r²SCAN predicts that Ca2MnSb2 [P4_2/mcm] has a largest site-resolved magnetic moment of 4.00 μ_B, a spontaneous magnetization of 0.00 T and a lowest energy among non-FM spin configurations, referenced to FM of -221 meV per magnetic atom.
r²SCAN gives Fe3AlO6 [Pna2_1] a magnetic moment per atom of 0.50 μ_B/atom.